Compound  Space group  System  Method  Electron affinity [eV]
trigonal Ca$_{2}$CdO$_{3}$  P-3m1  (10-10) face, 11.7 Å thin film  r2SCAN  2.30